Compound, Symmetry, Method, Result, measured
Cu4YP2, P42/mnm, r²SCAN, calculated density 6.85 g/cm^3; ΔE vs. competing phases -7 meV/atom; crystal binding energy relative to isolated atoms 4.39 eV atom⁻¹; density of states at the Fermi level 0.23 per eV per atom, -
AlPdTe2, P-3m1, r2SCAN+rVV10, calculated density 5.80 g/cm^3; ΔE vs. competing phases 189 meV/atom; crystal binding energy relative to isolated atoms 3.65 eV atom⁻¹; density of states at the Fermi level 0.33 per eV per atom, -
Bi12MnO20, I222, r²SCAN, calculated density 9.03 g/cm^3; ΔE vs. competing phases 19 meV/atom; crystal binding energy relative to isolated atoms 3.98 eV atom⁻¹, -
TlSr2MoReTcO12, P2/c, r²SCAN, calculated density 5.61 g/cm^3; ΔE vs. competing phases 9 meV/atom; crystal binding energy relative to isolated atoms 5.51 eV atom⁻¹, -
Th5N6H2, R-3m, r²SCAN, calculated density 9.88 g/cm^3; ΔE vs. competing phases 18 meV/atom; crystal binding energy relative to isolated atoms 6.50 eV atom⁻¹, -
schmitterite (UTeO5), Pbcm, r2SCAN+D4, calculated density 7.02 g/cm^3; ΔE vs. competing phases -29 meV/atom, "density = 6.916 g/cm³ (schmitterite, X-ray density from cell)"
NiAcF6, P-1, r2SCAN+U, calculated density 6.72 g/cm^3; ΔE vs. competing phases -7 meV/atom, -
SiTeS, Cc, r2SCAN+rVV10, calculated density 3.73 g/cm^3; ΔE vs. competing phases 48 meV/atom; crystal binding energy relative to isolated atoms 3.84 eV atom⁻¹, -
CoFe7N2, Fm-3m, r²SCAN, calculated density 7.31 g/cm^3; ΔE vs. competing phases 76 meV/atom; crystal binding energy relative to isolated atoms 4.74 eV atom⁻¹; density of states at the Fermi level 0.67 per eV per atom, -
Al2Pt6MnCa, I4/mmm, r²SCAN, calculated density 13.21 g/cm^3; ΔE vs. competing phases 234 meV/atom; crystal binding energy relative to isolated atoms 5.39 eV atom⁻¹; density of states at the Fermi level 0.29 per eV per atom, -
Al3Be2Zn2Li3S10, P1, r²SCAN, calculated density 2.57 g/cm^3; ΔE vs. competing phases 22 meV/atom; crystal binding energy relative to isolated atoms 4.08 eV atom⁻¹, -
ThNi15Y15ErO56, R-3m, r2SCAN+U, calculated density 6.02 g/cm^3, -